Simulation summary

CsPt<sub>2</sub>Sn<sub>2</sub> (I4/mmm) was studied in GGA-PBE, where its volumetric mass density equals 8.28 g/cm³, its cohesive energy E<sub>c</sub> equals 4.02 eV/atom and its Fermi-level density of states equals 0.55 per eV per atom. NaHgF<sub>3</sub> (Pnma) was studied in r²SCAN, where its volumetric mass density equals 6.31 g/cm³, its energy above the lowest-energy combination of other phases equals 36 meV/atom and its cohesive energy E<sub>c</sub> equals 2.95 eV/atom. CaWO<sub>4</sub> (I4<sub>1</sub>/a) was studied in r²SCAN, where its volumetric mass density equals 6.14 g/cm³, its energy above the lowest-energy combination of other phases equals -130 meV/atom and its cohesive energy E<sub>c</sub> equals 6.43 eV/atom. As measured, CaWO4 (I41/a) has a density of 6.06 g/cm³ (scheelite, 298 K). Within r²SCAN, CaZrV<sub>2</sub>O<sub>8</sub> (I-4m2) is found to have a volumetric mass density of 3.97 g/cm³, an energy above the lowest-energy combination of other phases of -11 meV/atom and a cohesive energy E<sub>c</sub> of 6.39 eV/atom. Within r²SCAN+D4, YSF (P2<sub>1</sub>3) is found to have a volumetric mass density of 4.14 g/cm³ and an energy above the lowest-energy combination of other phases of 41 meV/atom. Experiment gives YSF (hexagonal β, P63/mmc) a density of 3.93 g/cm³ (293 K, directly measured, not X-ray, direct density measurement). YScO<sub>3</sub> (Pnma) was studied in r²SCAN, where its volumetric mass density equals 4.93 g/cm³, its energy above the lowest-energy combination of other phases equals 15 meV/atom and its cohesive energy E<sub>c</sub> equals 7.19 eV/atom. Experimentally, YScO3 (Pnma) has a density of 4.931 g/cm³ (perovskite, from unit-cell volume). Within r²SCAN+rVV10, Ba<sub>2</sub>PI (R-3m) is found to have a volumetric mass density of 4.49 g/cm³, an energy above the lowest-energy combination of other phases of -84 meV/atom and a cohesive energy E<sub>c</sub> of 4.06 eV/atom. As measured, it has a density of 4.48 g/cm³ (anti-α-NaFeO2 type). Within r²SCAN, BaTiN2 (P4/nmm) is found to have a volumetric mass density of 5.55 g/cm³, an energy above the lowest-energy combination of other phases of -127 meV/atom and a cohesive energy E<sub>c</sub> of 5.60 eV/atom. Within r²SCAN, ScMg2 (P4/nmm) is found to have a volumetric mass density of 2.23 g/cm³, an energy above the lowest-energy combination of other phases of 7 meV/atom, a cohesive energy E<sub>c</sub> of 2.51 eV/atom and a Fermi-level density of states of 0.55 per eV per atom. AcRhSi<sub>3</sub> (I4mm) was studied in r²SCAN, where its volumetric mass density equals 7.27 g/cm³, its cohesive energy E<sub>c</sub> equals 5.38 eV/atom and its Fermi-level density of states equals 0.344 per eV per atom. BaLa<sub>4</sub>Y<sub>5</sub> (P-6m2) was studied in GGA-PBE, where its volumetric mass density equals 5.24 g/cm³, its energy above the lowest-energy combination of other phases equals 45 meV/atom, its cohesive energy E<sub>c</sub> equals 3.94 eV/atom and its Fermi-level density of states equals 1.52 per eV per atom. Within r²SCAN, Th2Hf2GeSb (I4mm) is found to have a volumetric mass density of 11.02 g/cm³, an energy above the lowest-energy combination of other phases of 86 meV/atom, a cohesive energy E<sub>c</sub> of 5.81 eV/atom and a Fermi-level density of states of 0.93 per eV per atom. Within r²SCAN+rVV10, K2Mg2Te3 (I-4m2) is found to have a volumetric mass density of 3.51 g/cm³, an energy above the lowest-energy combination of other phases of 69 meV/atom and a cohesive energy E<sub>c</sub> of 2.96 eV/atom. Within r²SCAN, ZrCuSiP (P4/nmm) is found to have a volumetric mass density of 5.84 g/cm³, an energy above the lowest-energy combination of other phases of 20 meV/atom, a cohesive energy E<sub>c</sub> of 5.20 eV/atom and a Fermi-level density of states of 0.15 per eV per atom. Within r²SCAN, TlZnP3O9 (P-6c2) is found to have a volumetric mass density of 4.37 g/cm³, an energy above the lowest-energy combination of other phases of 9 meV/atom and a cohesive energy E<sub>c</sub> of 4.94 eV/atom. Within r²SCAN+rVV10, UO2Br2 (R-3m) is found to have a volumetric mass density of 6.45 g/cm³ and a cohesive energy E<sub>c</sub> of 5.21 eV/atom.